Q: What does GGA-PBEsol give for a (0 0 1) slab of Ca3FeN3 (No. 63) (12.4 Å film)?
A: The surface formation energy is 0.87 J m-2.

Task: estimate the HSE06 hybrid DFT result for a (1 0 0) slab of RuRh2Pt (No. 139) (7.6 Å film) (remark: doubtful: it includes the strain energy of another functional's geometry).
Answer: surface formation energy 2.83 J m-2

Q: What does r2SCAN+D3(BJ) give for the (010) surface of Cd2HgS2Se (Imm2) (6.3 Å film)?
A: The surface formation energy is 0.50 J m-2.

Q: What does OFR2 give for a (10-10) slab of Y3Pt2AuZn3 (No. 189) (18.9 Å film) (remark: doubtful: it includes the strain energy of another functional's geometry)?
A: The surface formation energy is 1.56 J m-2.

Task: estimate the CHGNet 0.3.0 (machine-learned potential) result for the (001) surface of FeB (Pnma) (7.9 Å film).
Answer: surface formation energy 1.66 J m-2

Task: estimate the GGA-PBEsol result for the (110) surface of Zn2OS (I-42d) (7.0 Å film).
Answer: surface formation energy 0.66 J m-2

Task: estimate the GGA-PBEsol result for a (0 1 0) slab of Ga4NP2As (No. 8) (7.4 Å film).
Answer: surface formation energy 0.69 J m-2

Q: What does PET-OMat-S (machine-learned potential) give for a (11-20) slab of ordered Ga0.8Al0.2As0.6Sb0.4 (No. 160) (6.2 Å film)?
A: The surface formation energy is 0.50 J m-2.

Task: estimate the HSE06 hybrid DFT result for a (1 0 0) slab of Zr4RhGa (No. 97) (6.6 Å film) (remark: doubtful: it includes the strain energy of another functional's geometry).
Answer: surface formation energy 1.85 J m-2

Task: estimate the HSE12 result for a (1 0 0) slab of Zn6S5Se (No. 5) (17.2 Å film) (remark: doubtful: it includes the strain energy of another functional's geometry).
Answer: surface formation energy 0.49 J m-2

Q: What does GGA-PBEsol give for the (10-10) surface of layered LiMoO2 (R-3m) (8.0 Å film)?
A: The surface formation energy is 1.84 J m-2.

Task: estimate the HSE06 hybrid DFT result for a (1 1 1) slab of Hf6In2S (No. 225) (5.3 Å film) (remark: doubtful: it includes the strain energy of another functional's geometry).
Answer: surface formation energy 1.96 J m-2

Q: What does MACE-MPA-0 (machine-learned potential) give for a (0 1 0) slab of Ta4TiC5 (No. 71) (6.6 Å film)?
A: The surface formation energy is 2.08 J m-2.

Q: What does HISS give for a (0001) slab of VRu3 (No. 194) (4.2 Å film) (remark: doubtful: it includes the strain energy of another functional's geometry)?
A: The surface formation energy is 2.45 J m-2.

Q: What does HSE06 hybrid DFT give for the (100) surface of V3PtN (C2/m) (13.2 Å film) (remark: doubtful: it includes the strain energy of another functional's geometry)?
A: The surface formation energy is 2.71 J m-2.

Task: estimate the r2SCAN meta-GGA result for a (11-20) slab of ordered Ba0.5Ca0.5PtGa (No. 164) (8.8 Å film).
Answer: surface formation energy 0.80 J m-2

Q: What does DFT-LDA give for a (1 1 0) slab of Sc2RuNi (No. 123) (13.5 Å film) (remark: doubtful: it includes the strain energy of another functional's geometry)?
A: The surface formation energy is 2.02 J m-2.

Q: What does SOGGA give for a (0 1 0) slab of V11Cr (No. 65) (12.5 Å film) (remark: doubtful: it includes the strain energy of another functional's geometry)?
A: The surface formation energy is 2.84 J m-2.

Task: estimate the r2SCAN meta-GGA result for a (1 0 0) slab of AgCd2AlSe4 (No. 121) (9.0 Å film).
Answer: surface formation energy 0.59 J m-2

Q: What does r2SCAN+SOC give for a (1 1 0) slab of L21 MnFe2Ge (4.0 Å film) (remark: doubtful: it includes the strain energy of another functional's geometry)?
A: The surface formation energy is 1.10 J m-2.

Task: estimate the EAM (force field) result for a (0 1 0) slab of Pt2Cu13 (No. 2) (10.7 Å film).
Answer: surface formation energy 2.51 J m-2

Task: estimate the GGA-PBEsol result for the (110) surface of RhCo3 (P4/mmm) (5.4 Å film).
Answer: surface formation energy 2.76 J m-2

Task: estimate the rev-vdW-DF2 result for a (0 1 0) slab of Al2GaP2As (No. 44) (7.8 Å film) (remark: doubtful: it includes the strain energy of another functional's geometry).
Answer: surface formation energy 0.96 J m-2

Task: estimate the SevenNet-l3i5 (machine-learned potential) result for a (1 0 0) slab of Nb2PdSi2 (No. 127) (9.6 Å film).
Answer: surface formation energy 1.82 J m-2

Q: What does GGA-PBEsol give for the (11-20) surface of BaCdOPo (P63mc) (8.9 Å film)?
A: The surface formation energy is 0.29 J m-2.

Q: What does PBEsol+D3(BJ) give for a (1 0 0) slab of InGa2As2Sb (No. 44) (6.3 Å film) (remark: doubtful: it includes the strain energy of another functional's geometry)?
A: The surface formation energy is 0.82 J m-2.

Task: estimate the GGA-PBEsol result for a (1 0 0) slab of LaPdGe2Si (No. 107) (6.7 Å film).
Answer: surface formation energy 1.03 J m-2

Q: What does LAK give for a (0 1 0) slab of MgAgInSe3 (No. 8) (6.4 Å film) (remark: doubtful: it includes the strain energy of another functional's geometry)?
A: The surface formation energy is 0.46 J m-2.

As measured, InAs (F-43m) has a surface energy of 0.43 J/m² (single crystal, (110) face, indentation).
Q: What does HSE06 hybrid DFT give for the (110) surface of rock-salt InAs (Fm-3m) (12.0 Å film) (remark: doubtful: it includes the strain energy of another functional's geometry)?
A: The surface formation energy is 0.55 J m-2.

Task: estimate the optPBE-vdW result for a (10-10) slab of TiCu2Al (No. 194) (7.1 Å film) (remark: doubtful: it includes the strain energy of another functional's geometry).
Answer: surface formation energy 2.15 J m-2

Task: estimate the HSE06 hybrid DFT result for a (0001) slab of ZrZn3 (No. 194) (6.5 Å film) (remark: doubtful: it includes the strain energy of another functional's geometry).
Answer: surface formation energy 1.53 J m-2

Q: What does WC give for a (0 0 1) slab of TiW2 (No. 139) (9.5 Å film) (remark: doubtful: it includes the strain energy of another functional's geometry)?
A: The surface formation energy is 4.51 J m-2.